Computed values

formula; system; theory; remark; result
4H-SiC(0001) surface with each topmost Si atom terminated by one H atom; etch step (*C)3SiH + Cl(g) → (*C)3Si• + HCl(g) (Cl• taking H), 0.98 nm² surface cell; r²SCAN+rVV10; on the hexagonally stacked one of this polytype's two terraces; "E_HOMO (slab, before reaction, vs. vacuum) -6.13 eV; E_LUMO − E_vac of the slab before reaction -3.29 eV; E_HOMO of the reacted slab (E_vac = 0, any gas product removed) -5.37 eV; lowest unoccupied eigenvalue of the reacted slab, referenced to the vacuum level, with no gas-phase products present -3.63 eV"
α-cristobalite SiO2(101) with 4.9 single silanols per nm²; "reaction O-Si(OEt)3* + OH → O-Si(OEt)2(OCHMe)* + H2O (hydrogen abstraction by a radical; following O-H* + Si(OEt)4 → O-Si(OEt)3* + EtOH; the grafted Si is bonded to one O of the surface), 1.63 nm² cell"; r²SCAN+rVV10; -; "pre-reaction HOMO level of the slab relative to E_vac -7.14 eV; vacuum-referenced LUMO level of the slab prior to the reaction -1.09 eV; post-reaction HOMO level of the slab relative to E_vac (any gaseous by-product removed) -4.24 eV; vacuum-aligned lowest empty level of the slab after reaction and purge of any gaseous product -1.34 eV"
(111) surface of silicon with every outermost atom terminated by a single bromine atom; etch step (*Si)3SiBr + MeOH(g) → (*Si)3Si(OCH3) + HBr(g) (MeOH replacing Br), 1.15 nm² surface cell; r²SCAN+rVV10; its k-points omit Γ, so the gap may be too wide; "E_HOMO (slab, before reaction, vs. vacuum) -5.68 eV; E_LUMO − E_vac of the slab before reaction -4.40 eV; E_HOMO of the reacted slab (E_vac = 0, any gas product removed) -5.49 eV"
hydroxylated monoclinic HfO2(001), with 7.6 bridging OH per nm²; "reaction O-H* + O-Sn(NMe2)3* → (O)2Sn(NMe2)2* + HNMe2 (later ligand exchange; following O-H* + Sn(NMe2)4 → O-Sn(NMe2)3* + HNMe2; the grafted Sn is bonded to two O and one OH of the surface), 1.06 nm² cell"; r²SCAN+rVV10; -; "pre-reaction HOMO level of the slab relative to E_vac -4.72 eV; vacuum-referenced LUMO level of the slab prior to the reaction -2.11 eV; change in outward dipole moment per cell from the initial surface to the transition state 0.25 e Å"
β-Si3N4(0001) with 6.0 NH2 and 6.0 NH per nm²; reaction N-H* + BEt3 → N-BEt2* + C2H6 (first ligand exchange), 1.50 nm² cell; r²SCAN+rVV10; -; "pre-reaction HOMO level of the slab relative to E_vac -4.24 eV; vacuum-referenced LUMO level of the slab prior to the reaction -0.54 eV; change in outward dipole moment per cell from the initial surface to the transition state -0.30 e Å"
α-Al2O3(0001) hydroxylated to 15.3 bridging OH/nm²; reaction O-H* + Sn(tBu)(NMe2)3 → O-Sn(tBu)(NMe2)2* + HNMe2 (first ligand exchange), 1.37 nm² supercell; r²SCAN+rVV10; other bonds change too; "post-reaction HOMO level of the slab relative to E_vac (any gaseous by-product removed) -4.84 eV; vacuum-aligned lowest empty level of the slab after reaction and purge of any gaseous product -0.87 eV; Δμ_z per cell (z outward, surface after the step minus surface before, any gaseous product removed) 0.27 e Å"
(110) surface of germanium with every outermost atom terminated by a single hydrogen atom; "etch step (*Ge)Ge(OH)3 + H2O(g) → *GeH + Ge(OH)4(g) (H2O breaking the last Ge-Ge back bond; once the site has reacted with 2 H2O), 1.36 nm² surface cell"; r²SCAN+rVV10; "its k-points omit Γ, so the gap may be too wide; may include the relief of strain in an etched pit; other bonds change too"; "E_HOMO of the reacted slab (E_vac = 0, any gas product removed) -5.01 eV; lowest unoccupied eigenvalue of the reacted slab, referenced to the vacuum level, with no gas-phase products present -2.83 eV"
unpassivated MgO(100) surface; etch step COF2(g) → COF (on 1 Mg and 1 O) + F (on 2 Mg), with the surface's Mg-O parted (COF2 breaking its C-F bond), 1.41 nm² surface cell; r²SCAN+rVV10; -; "E_HOMO (slab, before reaction, vs. vacuum) -5.47 eV; E_LUMO − E_vac of the slab before reaction -1.40 eV"
(2×1)-reconstructed Si0.5Ge0.5(100) surface with each dimer atom terminated by one hydrogen atom; etch step (*Ge)(*GeH)(*Si)Si(OH) + H2O(g) + H2O(g) → (*Ge)(*Si)Si(OH)2 + *GeH2 + H2O(g) (H2O breaking the Si-Ge dimer bond, with a second H2O as the proton's relay), scission of the 2.46 Å bond at the Si center initially coordinated by one O (1.66 Å), one Si (2.36 Å) and two Ge (2.40, 2.46 Å), 1.22 nm² cell; r²SCAN+rVV10; "its k-points omit Γ, so the gap may be too wide; one random arrangement of the alloy"; "E_HOMO (slab, before reaction, vs. vacuum) -4.92 eV; E_LUMO − E_vac of the slab before reaction -3.29 eV; E_HOMO of the reacted slab (E_vac = 0, any gas product removed) -4.97 eV; lowest unoccupied eigenvalue of the reacted slab, referenced to the vacuum level, with no gas-phase products present -3.26 eV"
otherwise H-covered AlN(0001); "reaction SiH2Cl2(g) + NH2* → NH(SiH2Cl)* + HCl(g) (exchange with a surface group; the molecule's Si atom gives one of its own H atoms to the leaving group, and takes the surface's) at a surface Al atom, H on three top atoms in four, a neighbouring Al bears H, 1.00 nm² cell"; r²SCAN+rVV10; "its k-points omit Γ, so the gap may be too wide; the surface rearranged as it relaxed"; "pre-reaction HOMO level of the slab relative to E_vac -7.56 eV; vacuum-referenced LUMO level of the slab prior to the reaction -3.35 eV; post-reaction HOMO level of the slab relative to E_vac (any gaseous by-product removed) -7.04 eV; vacuum-aligned lowest empty level of the slab after reaction and purge of any gaseous product -3.09 eV"
GaN(10-10) with each topmost Ga capped by one OH and each topmost N by one H; etch step *Ga + *NH + HF(g) + NH3(g) → *Ga-F + *NH-H + NH3(g) (HF splitting its H-F bond over Ga and NH, with NH3 as the proton's relay), 0.99 nm² surface cell; r²SCAN+rVV10; -; "E_HOMO (slab, before reaction, vs. vacuum) -6.52 eV; E_LUMO − E_vac of the slab before reaction -3.64 eV"
hydroxylated monoclinic ZrO2(-111) slab with 2.3 terminal OH, 2.3 bridging OH and 2.3 H2O per nm² of surface; etch step *Zr + *OH + HF(g) + NH3(g) → *Zr-F + H2O(g) + NH3(g) (HF turning OH into H2O, with NH3 as the proton's relay), 1.33 nm² surface cell; r²SCAN+rVV10; -; "E_HOMO (slab, before reaction, vs. vacuum) -6.65 eV; E_LUMO − E_vac of the slab before reaction -2.17 eV; E_HOMO of the reacted slab (E_vac = 0, any gas product removed) -6.59 eV; lowest unoccupied eigenvalue of the reacted slab, referenced to the vacuum level, with no gas-phase products present -2.15 eV"